Calculated properties

| formula | symmetry | case | functional | result |
|---|---|---|---|---|
| cubic CoBe5 intermetallic | F-43m | - | DFT-r2SCAN | magnetisation 0.033 T; spin polarisation at Fermi level -19 % |
| hexagonal Ti6FeGe2 (titanium iron germanide) | P-62m | - | DFT-r2SCAN | formation energy -0.5 eV per atom |
| SrLa8Ir5 | C2/m | - | DFT-r2SCAN | field gradient Vzz (Sr) 1.69 ×10²¹ V/m²; field gradient's asymmetry (Sr) 1; quadrupole coupling size (Sr) 12.4 MHz; highest NQR line (Sr) 1.89 MHz |
| hexagonal Ti2Cu3Si (titanium copper silicide) | P6_3/mmc | - | DFT-r2SCAN | mean Bader charge (Ti) 1.24 e; mean Bader charge (Cu) -0.62 e; mean Bader charge (Si) -0.60 e |
| protoenstatite (MgSiO3) | - | - | DFT-r2SCAN | field gradient Vzz (Si) -4.05 ×10²¹ V/m²; field gradient's asymmetry (Si) 0.43 |
| tetragonal Ag6TaVS8 (silver tantalum vanadium sulfide) | P-4m2 | - | r2SCAN+rVV10 | field gradient Vzz (Ta) -0.46 ×10²¹ V/m²; field gradient's asymmetry (Ta) 0.00; quadrupole coupling size (Ta) 35.0 MHz; highest NQR line (Ta) 7.50 MHz; field gradient Vzz (V) 0.126 ×10²¹ V/m²; field gradient's asymmetry (V) 0.00 |
| YMnInTe3 | Pnma | - | r2SCAN+rVV10 | mean electron effective mass 1.60 electron masses |
| tetragonal CaRhIrGe2 (calcium rhodium iridium germanide) | I-4m2 | 193Ir Mössbauer effect | DFT-r2SCAN | isomer shift against Ir metal (Ir) -0.56 mm/s |
| tetragonal Ca5InAl2 intermetallic | I4/mcm | - | DFT-r2SCAN | electrons per atom (filled shells, In 5s) 1.6; band centre from the Fermi level (filled shells, In 5s) -5.15 eV; electrons per atom (filled shells, In 5p) 3.6; band centre from the Fermi level (filled shells, In 5p) -0.96 eV; electrons per atom (filled shells, Al 3p) 3.2; band centre from the Fermi level (filled shells, Al 3p) -1.31 eV |
| monoclinic Rb3K4LiCl8 (rubidium potassium lithium chloride) | C2/m | - | r2SCAN+rVV10 | volume 31 Å³ per atom |
| orthorhombic RaNiF4 (radium nickel fluoride) | Cmc2_1 | - | r2SCAN+U | largest spin moment within a sphere 1.72 μB; best other order less best altermagnet -16 meV per magnetic atom |
| orthorhombic Ba4BiSbO | Cmcm | - | r2SCAN+rVV10 | elastic constant (C44) 18.5 GPa; elastic constant (C55) 26.7 GPa; elastic constant (C66) 18.9 GPa |
| cubic ScIrPtSn intermetallic | F-43m | - | DFT-r2SCAN | wavelength (dip in reflectance) 450 nm; reflectance (dip in reflectance) 37 % |
| hexagonal LiCd3 intermetallic | P6_3/mmc | - | DFT-r2SCAN | states at the Fermi level per eV per atom of its element (Cd 4d) 0.004 |
| tetragonal Rb3PdH5 (rubidium palladium hydride) | P4/mbm | - | DFT-r2SCAN | gap slope with pressure -83.1 meV/GPa; computed gap slope with log volume 1.33 eV; computed least direct gap slope with log volume 1.33 eV; hydrostatic bulk modulus 16.0 GPa |
| hexagonal FrTbO2 (francium terbium oxide) | P6_3/mmc | - | DFT-r2SCAN | volume 19 Å³ per atom |
| orthorhombic TaCrSi2 (tantalum chromium silicide) | Pbam | - | DFT-r2SCAN | computed band gap 0.0 eV |
| orthorhombic Sr2Ir2Cu intermetallic | Immm | - | DFT-r2SCAN | states at the Fermi level 0.29 per eV per atom |
| tetragonal WNi14Zn intermetallic | P4/mmm | - | DFT-r2SCAN | nearest neighbours (Ni–Ni) 2.46 Å; nearest neighbours (Ni–Zn) 2.49 Å; nearest neighbours (W–Ni) 2.49 Å |
| rhombohedral Ba3CaRhO6 (barium calcium rhodium oxide) | R-3c | - | DFT-r2SCAN | mean Bader basin volume (Ba) 23.2 Å³; mean Bader basin volume (Ca) 12.1 Å³; mean Bader basin volume (Rh) 10.9 Å³; mean Bader basin volume (O) 14.1 Å³ |
| monoclinic Yb(O2)F2 | C2/m | - | r2SCAN+rVV10 shifted to the HSE06 gap | refractive index at 589 nm (along b) 1.59; refractive index at 589 nm (at 17° from a) 1.78; refractive index at 589 nm (at 63° from c) 3.55 |
| monoclinic CaZnAs (calcium zinc arsenide) | C2/m | - | DFT-r2SCAN | mean electron effective mass 0.65 electron masses |
| Ba2N | R-3m | - | r2SCAN+rVV10 | elastic constant (C11) 47.7 GPa; elastic constant (C12) 19.0 GPa; elastic constant (C13) 5.3 GPa; elastic constant (C33) 38.9 GPa; elastic constant (C44) 0.1 GPa; elastic constant (C14) -0.6 GPa |
| orthorhombic TlHgAsS3 | Cmce | - | r2SCAN+rVV10 | field gradient Vzz (Tl) 10.9 ×10²¹ V/m²; field gradient's asymmetry (Tl) 0.81; field gradient Vzz (As) -19.0 ×10²¹ V/m²; field gradient's asymmetry (As) 0.09; quadrupole coupling size (As) 143 MHz; highest NQR line (As) 71.7 MHz |
| cubic Cu6AmO8Cl | Fm-3m | - | r2SCAN+U | states at the Fermi level per eV per atom of its element (Cu 3d) 0.027; states at the Fermi level per eV per atom of its element (Am 6d) 0.001; states at the Fermi level per eV per atom of its element (Am 5f) 1.15; states at the Fermi level per eV per atom of its element (Cl 3p) 0.008; states at the Fermi level per eV per atom of its element (O 2p) 0.13 |
| monoclinic SrBiCuTe3 (strontium bismuth copper telluride) | P2_1/m | - | r2SCAN+rVV10 | mean Bader basin volume (Sr) 20.6 Å³; mean Bader basin volume (Bi) 25.4 Å³; mean Bader basin volume (Cu) 15.6 Å³; mean Bader basin volume (Te) 42.1 Å³ |
| orthorhombic La2MgZnSe5 (lanthanum magnesium zinc selenide) | Cmc2_1 | - | DFT-r2SCAN | field gradient Vzz (Mg) -0.50 ×10²¹ V/m²; field gradient's asymmetry (Mg) 0.64; quadrupole coupling size (Mg) 2.40 MHz; highest NQR line (Mg) 0.673 MHz; field gradient Vzz (Zn) 5.07 ×10²¹ V/m²; field gradient's asymmetry (Zn) 0.11 |
| RbClO3 | R3m | - | DFT-r2SCAN | elastic constant (C11) 41.6 GPa; elastic constant (C12) 13.7 GPa; elastic constant (C13) 14.8 GPa; elastic constant (C33) 22.0 GPa; elastic constant (C44) 13.2 GPa; elastic constant (C14) -1.0 GPa |
| tetragonal ScTiRh6 intermetallic | P4/mmm | - | DFT-r2SCAN | states at the Fermi level per eV per atom of its element (Sc 3d) 0.52; states at the Fermi level per eV per atom of its element (Ti 3d) 0.78; states at the Fermi level per eV per atom of its element (Rh 4d) 0.77 |
| cubic MgPd2Bi intermetallic | Fm-3m | - | DFT-r2SCAN | unscreened plasma energy of free electrons 5.17 eV; lowest plasmon 12.43 eV; sunlight absorbed by an opaque piece 41 %; daylight through a 10 nm film 22 %; mean interband ε2 from 800 to 2500 nm 29 |
| hexagonal FrSnSb (francium tin antimonide) | P6_3mc | 119Sn Mössbauer effect | r2SCAN+rVV10 | isomer shift against CaSnO3 or SnO2 (Sn) 2.47 mm/s; quadrupole splitting (Sn) 1.04 mm/s; field gradient Vzz (Sn) -12.6 ×10²¹ V/m²; field gradient's asymmetry (Sn) 0.00 |
| orthorhombic RbHg(OCN)3 | Pnma | - | DFT-r2SCAN | mean Bader basin volume (Rb) 26.1 Å³; mean Bader basin volume (Hg) 21.3 Å³; mean Bader basin volume (C) 6.7 Å³; mean Bader basin volume (O) 20.5 Å³; mean Bader basin volume (N) 18.7 Å³ |